tetragonal RhAl4 in I4/m | DFT (PBEsol) | average DOS within approximately ±0.2 eV of the Fermi level 0.359 states/eV per atom
cubic HfRuSi in F-43m, in the unit cell of VRuSi | DFT (PBEsol) | average DOS within approximately ±0.2 eV of the Fermi level 1.177 states/eV per atom | ⟨v_F⟩ 3.292 10⁵ m/s
TaSbS5 in I4mm | DFT (LDA) | average DOS within approximately ±0.2 eV of the Fermi level 0.430 states/eV per atom
BaPd2PSb in P4mm, +2% biaxial strain in the (001) plane | DFT (PBEsol) | average DOS within approximately ±0.2 eV of the Fermi level 0.276 states/eV per atom
tetragonal Ta2NbC2Si in I4mm | PW91 | average DOS within approximately ±0.2 eV of the Fermi level 0.283 states/eV per atom
orthorhombic CaCuOSe in Pmmm, in the unit cell of CaCuOS | PBE+U (remark: doubtful) | average DOS within approximately ±0.2 eV of the Fermi level 0.299 states/eV per atom
FeSe, sheet, +0.5% biaxial strain in its plane | DFT (PBEsol) (remark: doubtful) | average DOS within approximately ±0.2 eV of the Fermi level 0.690 states/eV per atom | strain energy 0.385 meV atom⁻¹ | mean in-plane stress (σ_xx + σ_yy)/2 (negative in compression) 0.431 N/m
MgLaTl in P-62m, -1.6% uniaxial strain along [11-20] | DFT (PBE) (remark: doubtful) | average DOS within approximately ±0.2 eV of the Fermi level 0.267 states/eV per atom
cubic Dy2IrNi in Fm-3m | DFT (r2SCAN) | average DOS within approximately ±0.2 eV of the Fermi level 3.448 states/eV per atom | ⟨v_F⟩ 1.014 10⁵ m/s | near-E_F spin polarization -86.61 % | max. atomic spin moment m_s 4.771 Bohr magnetons
hexagonal TaSnS2 in P63/mmc | PW91 | average DOS within approximately ±0.2 eV of the Fermi level 0.337 states/eV per atom
Sc3Ge2Cl in P-3m1 | DFT (PBE) | average DOS within approximately ±0.2 eV of the Fermi level 0.300 states/eV per atom
trigonal TaSi4C5 in P3m1 | DFT (LDA) | average DOS within approximately ±0.2 eV of the Fermi level 0.291 states/eV per atom
tetragonal Fe2Co2PtNi in P4mm, +3.6% biaxial strain in (001), no Poisson relaxation | DFT (PBEsol) (remark: doubtful: the k-mesh, or the interpolation on it, may be too coarse) | average DOS within approximately ±0.2 eV of the Fermi level 0.776 states/eV per atom | near-E_F spin polarization -58.35 %
MnNBr in Cmmm, at 6 GPa | DFT (PBE) | average DOS within approximately ±0.2 eV of the Fermi level 0.474 states/eV per atom | near-E_F spin polarization 53.02 % | max. atomic spin moment m_s 2.718 Bohr magnetons
tetragonal WVGe2Si2 in P4mm | DFT (LDA) | average DOS within approximately ±0.2 eV of the Fermi level 0.345 states/eV per atom
NbSe2, two-dimensional (2D) nanosheet, +1.2% in-plane uniaxial strain perpendicular to the shortest lattice vector | rSCAN | average DOS within approximately ±0.2 eV of the Fermi level 0.861 states/eV per atom